Q: What does r2SCAN+rVV10 give for trigonal francium potassium iodide Fr$_{2}$KI$_{3}$ (space group No. 164)?
A: The energy offset between the first and second valence bands is 0.00 eV.

Q: What does r2SCAN meta-GGA give for HP-RbB$_{3}$O$_{5}$?
A: The energy offset between the first and second valence bands is 0.19 eV.

Task: estimate the r2SCAN+rVV10 result for triclinic titanium selenide Ti$_{2}$Se$_{9}$ (space group No. 2).
Answer: energy offset between the first and second valence bands 0.04 eV

Q: What does r2SCAN+rVV10 give for C4H12O3P2 (space group C2/c)?
A: The energy offset between the first and second valence bands is 0.00 eV.